Calculated properties

DFT-r2SCAN predicts that Zn-doped AlSb (F-43m, 5.4×10²⁰ cm⁻³, 3.12% of Al sites substituted) (charge-neutral periodic doping, cell fixed to the undoped r2SCAN+rVV10 lattice, dopant site symmetry -43m) (remark: not checked against measurements) has a mean radius R1 of the first coordination shell of Zn of 2.625 angstrom, a displacement Δr of Zn relative to the host lattice site of 0.00 angstrom and an average nearest-neighbor distance of the replaced atom in the undoped crystal of 2.667 angstrom.